{"formula": "IrGe", "sg": "P213", "xc": "DFT (LDA)", "D(E) averaged from about 0.2 eV below to about 0.2 eV above EF [states/eV per atom]": 0.169}
{"formula": "ordered Si0.5Ge0.25Sn0.25", "sg": "P3m1, trigonal", "case": "ε_biax = -2% in the (10-10) plane", "xc": "HISS+SOC", "D(E) averaged from about 0.2 eV below to about 0.2 eV above EF [states/eV per atom]": 0.044}